Calculated properties

* freestanding (010)-oriented Hf0.5Zr0.5O2 thin film 2 cation layers thick, cut from the ferroelectric orthorhombic Pca2_1 phase, polar axis c, Hf and Zr in alternate planes, with 2 H2O taken up on each face per 27 Å² cell: LDA on r²SCAN+rVV10 geometries (remark: the same calculation in r2SCAN+rVV10 missed its lab check) surface energy (mean of both faces, relative to the crystal and free H2O at 0 K) -0.4 J/m²
* a free-standing (010) film of 6 cation layers cut from monoclinic (P21/c) HfO2, with 2 HF taken up on each face per 26 Å² cell: one-shot HSE06 on r²SCAN+rVV10 orbitals and geometries (remark: not checked against measurements) surface energy (mean of both faces, relative to the crystal and free HF at 0 K) -0.8 J/m², energy relative to the bulk monoclinic (P21/c) phase and free HF at 0 K -231.6 meV per cation, energy change from the bare film (per HF taken up, negative if favorable) -1.873 eV